When iron replacing cobalt (Fe_Co) in CoLaN3 (C2/m) (12.5% Fe doping) is calculated with r2SCAN+rVV10, the net spin magnetization integrated over the cell is 1 Bohr magnetons and the largest local magnetic moment (spin contribution) is 1.615 Bohr magnetons.